DFT results

Compound; Symmetry; System; Functional; Result
Ca2SnTe3; Immm; +2% [010] uniaxial strain; r²SCAN; "lattice parameter along the a axis 4.510 Å; lattice parameter b 6.513 Å; cell parameter along the c axis 13.59 Å; ρ_calc 4.841 g/cm3; mean distance to the closest neighbouring atom 3.193 Å; min. Sn–1NN distance 3.205 Å"
Cu2ZnSiSeSTe2; Cm; -; r²SCAN; "lattice parameter along the a axis 7.971 Å; lattice parameter b 8.134 Å; cell parameter along the c axis 6.893 Å; ρ_calc 5.321 g/cm3; mean distance to the closest neighbouring atom 2.345 Å; β (conventional cell) 125.0 deg"